[DFT (PBEsol)] monoclinic ordered Mg0.5Cd0.5Te0.25S0.75 (Cm): transverse sound velocity v_t of the polycrystalline aggregate = 2.006 km/s, Θ_D (elastic) = 227.5 K